Crystal & Case & Method & Remark & NQCC C_Q for ¹⁷O [MHz] & Asymmetry parameter η of the electric field gradient tensor \\
\hline
low-density amorphous structure of InGaZnO₄ at 5.24 grams per cubic centimetre & O atom (bonded to 1 In, 1 Ga and 1 Zn at 1.85 to 2.08 Å), no defects, quench #4 & DFT-r2SCAN & such values missed their lab check; a learned potential made the glass & 5.48 & 0.36 \\